Compound  Symmetry  Case  Method  Remark  Result
NiCu3Co  Cm  -  DFT (r2SCAN)  -  formation energy 0.09 eV per atom
strontium nickelate  Pnma  -  DFT (r2SCAN)  -  computed band gap 0.00 eV
Bi2Se2ICl  Pmn21  -  WC  doubtful: it includes the strain energy of another functional's geometry  energy of mixing from BiSeI and BiSeCl in the Pnma structure 16.80 meV/atom
Bi2SnBa2  P4/mbm  (100) surface, 12.6 Å thick film  DFT-LDA  -  computed band gap 0.00 eV